DFT results

We ran r²SCAN molecular dynamics on the recoil ejection of ZnF from the surface of initially bare wurtzite ZnO(10-10), then modified (O replaced by 2 F: 4.5 per nm²) (kick along the outward normal to the group ZnF as a whole with ligands that it shared with its neighbours, which has 1 Zn-O, 4 Zn-F and 1 F-Zn bonds to the surface and whose Zn lies 0.88 Å below the highest atom, 1.34 nm² cell at 0 K) (remark: not checked against measurements) and found that its outward translational energy of desorbed ZnF2 (estimated, 12 eV recoil) is 4.99 eV.